[r2SCAN+rVV10] Ag2SnSe3 in Imm2, (010) surface, ending in AgSe over SnSe: surface energy γ = 0.3 J m-2
[DFT-r2SCAN] Sn₅O₂(PO₄)₂(010) slab in P-1, triclinic, O termination above O and 2 Sn: surface energy γ = 0.3 J m-2
[DFT-r2SCAN] hexagonal yttrium oxysulfide(01-11) slab, O termination above Y: surface energy γ = 0.8 J m-2
[r2SCAN+U] A-site-ordered perovskite GdCu₃Fe₄O₁₂(100) slab, a half-occupied layer of O termination above a half-occupied layer of Fe, a half-occupied layer of O and 2 O: surface energy γ = 1.6 J m-2
[DFT-r2SCAN] TbNbO4 in C2/c, (110) surface, ending in TbO over O: surface energy γ = 1.3 J m-2
[r2SCAN+rVV10] antiperovskite Ba3SnO in Pm-3m, (100) surface, ending in half a plane of Ba2O over BaSn: surface energy γ = 0.7 J m-2
[r2SCAN+rVV10] Sn₅Se₆(001) slab in C2/m, monoclinic, a half-occupied layer of Sn termination above Se: surface energy γ = 0.3 J m-2
[DFT-r2SCAN] Pr6N3S4Br in Pnma, (101) surface, ending in S (out of PrNS) over Pr, Pr, S, N, Pr2NS2, S, Pr, PrN (out of PrNS) and Pr: surface energy γ = 0.8 J m-2
[DFT-r2SCAN] HgZn2S3 in Fdd2, (100) surface, ending in S over HgZn2S: surface energy γ = 0.4 J m-2
[DFT-r2SCAN] Ag2Cr2GeS6 in C2/m, (001) surface, ending in half a plane of Ag over 3 S: surface energy γ = 0.5 J m-2
[DFT-r2SCAN] GdB₂ (gadolinium diboride) in P6/mmm, hexagonal, (10-10) surface, a half-occupied layer of Gd termination above B: surface energy γ = 2.1 J m-2
[DFT-r2SCAN] B2 LaHg(110) slab, LaHg termination above LaHg: surface energy γ = 0.8 J m-2
[DFT-r2SCAN] LiCa2C3H in P4/mbm, (110) surface, ending in half a plane of Li2H2 over Ca: surface energy γ = 1.2 J m-2
[DFT-r2SCAN] La₂O₂(SO₄) (lanthanum oxysulfate) in C2/c, monoclinic, (001) surface, La termination above O: surface energy γ = 0.9 J m-2
[r2SCAN+rVV10] SrLaCuSe₃(010) slab in Cmcm, orthorhombic, a half-occupied layer of Sr termination above 2 Se: surface energy γ = 0.7 J m-2
[DFT-r2SCAN] TaSn2 in Fddd, (011) surface, ending in Sn over Ta: surface energy γ = 1.1 J m-2
[r2SCAN+rVV10] laurionite-type barium hydroxide iodide(100) slab, I termination above O: surface energy γ = 0.5 J m-2
[DFT-r2SCAN] gupeiite (triiron silicide), (110) surface, Fe₃Si termination above Fe₃Si: surface energy γ = 2.1 J m-2
[DFT-r2SCAN] Zr₃Fe(20-1) slab in C2/m, monoclinic, Zr termination above ZrFe: surface energy γ = 1.8 J m-2
[DFT-r2SCAN] HfAg(100) slab in P4/nmm, tetragonal, HfAg termination above HfAg: surface energy γ = 1.9 J m-2
[DFT-r2SCAN] Cu₂FeSnS₄ (CFTS) in P-42m, tetragonal, (110) surface, a half-occupied layer of Cu termination above S: surface energy γ = 0.6 J m-2
[DFT-r2SCAN] Cu3Sn in I4/mmm, (112) surface, ending in Cu3Sn over Cu3Sn: surface energy γ = 0.8 J m-2
[DFT-r2SCAN] Ca2ZnSi3 in Fmmm, (001) surface, ending in half a plane of Ca over 2 Si: surface energy γ = 1.1 J m-2
[DFT-r2SCAN] Sr₃Si₄P₆(011) slab in P2₁/m, monoclinic, Sr termination above Sr and SiP₂: surface energy γ = 0.6 J m-2
[DFT-r2SCAN] CaGe₂O₅(010) slab in P-1, triclinic, O termination above CaGeO: surface energy γ = 1.6 J m-2
[DFT-r2SCAN] B11 TiAg(101) slab in P4/nmm, tetragonal, Ag termination above Ti: surface energy γ = 1.8 J m-2
[DFT-r2SCAN] MgO (magnesium oxide) in Fm-3m, cubic, (110) surface, a half-occupied layer of MgO termination above MgO: surface energy γ = 1.8 J m-2 [experiment: MgO (Fm-3m): mean surface energy = 1 J/m² (298 K, in vacuum)]
[DFT-r2SCAN] RbSO₂F (rubidium fluorosulfite) in P2₁/m, monoclinic, (10-1) surface, S termination above 2 O: surface energy γ = 0.1 J m-2
[DFT-r2SCAN] BaZn2F6 in P-31m, (10-10) surface, ending in half a plane of BaF2 over Zn: surface energy γ = 0.6 J m-2
[DFT-r2SCAN] Ca5CuO6 in C2/m, (10-1) surface, ending in O over Ca5CuO4: surface energy γ = 0.8 J m-2
[r2SCAN+rVV10] C₁₀H₁₀Cl₄MnN₂(20-1) slab in C2/c, monoclinic, H termination above CH: surface energy γ = 0.2 J m-2
[DFT-r2SCAN] La₃AuSiS₇(11-20) slab in P6₃, hexagonal, a half-occupied layer of Au₂Si₂S₂ termination above S: surface energy γ = 0.8 J m-2